Calculated properties

r2SCAN run on Ra2ZnWO6 (#225) finished: magnetic moment = 0.0 μ_B/atom
HSE06 run on SrAl2H8 (#12) finished: computed min. direct gap = 5.15 eV, D_calc = 1.89 g/cm3, energy above the convex hull of competing phases = 36 meV/atom
PBE run on HfNiRhSi (#186) finished: G = 72.3 GPa, elastic modulus = 192 GPa
r²SCAN+rVV10 run on AsTeCl (#186) finished: magnetic moment = 0.0 μ_B/atom
r2SCAN run on V2N3 (P-3m1) finished: E_f = -0.7 eV per atom
r2SCAN run on Fe2CoRuSb8 (#10) (remark: the magnetic order is undecided) finished: maximum local moment m_max = 1.52 Bohr magnetons, saturation magnetic polarisation Js = 0.00 T, spin polarization ratio at the Fermi energy (absolute value) = 0.0 %, lowest energy among non-FM spin configurations, referenced to FM = -11 meV per magnetic atom
r2SCAN run on Rh2NbSb (#139) finished: volume = 16 A^3/atom
r²SCAN+U run on Ba5Mn2O7 (#2) finished: magnetic moment = 0.0 μ_B/atom
r2SCAN run on NaWSbO6 (#7) finished: magnetic moment = 0.0 μ_B/atom
LAK run on BaZn2AlP3 (#131) finished: E_f = -0.7 eV per atom
HSE06 run on RbClO3 (R3m) finished: computed band gap = 7.2 eV
r²SCAN+U run on Mn3O2(PO4)2 (#2) finished: D_calc = 3.92 g/cm3
r2SCAN run on Ta4Nb2FeNi2 (#140) finished: computed band gap = 0.0 eV
r²SCAN+rVV10 run on NaFePdF6 (#149) finished: maximum local moment m_max = 3.97 Bohr magnetons, saturation magnetic polarisation Js = 0.32 T, lowest energy among non-FM spin configurations, referenced to FM = 45.7 meV per magnetic atom
PBE run on CaSc3O5 (#12) finished: D_calc = 3.93 g/cm3, energy above the convex hull of competing phases = 21 meV/atom, cohesive energy Ec = 6.58 eV per atom, D(EF) = 0.26 per eV per atom
r2SCAN run on RbRuBr6 (R-3m) finished: magnetisation μ_0M computed with the r²SCAN functional = 0.00 T
r²SCAN+U run on Mn3Pd2F10 (#113) finished: D_calc = 4.66 g/cm3, energy above the convex hull of competing phases = 19 meV/atom
r²SCAN+U run on FeMoO4 (#113) finished: computed min. direct gap = 1.40 eV
r²SCAN+U run on AgCr(SO4)2 (C2/m) finished: maximum local moment m_max = 2.43 Bohr magnetons, saturation magnetic polarisation Js = 0.00 T, lowest energy among non-FM spin configurations, referenced to FM = -3 meV per magnetic atom
r²SCAN+rVV10 run on KZn4As3 (#123) finished: G = 20 GPa, elastic modulus = 51 GPa
r2SCAN run on Mn2Fe6O11 (#12) finished: magnetic moment = 0.0 μ_B/atom
r2SCAN run on BaB2O4 (#161) finished: magnetic moment = 0.0 μ_B/atom
r2SCAN run on Ag2Fe4Se2S5 (C2) finished: volume = 22 A^3/atom
r2SCAN run on Ti6AgAu (Pm-3), (111) surface finished: γ_surf = 2.2 J/m^2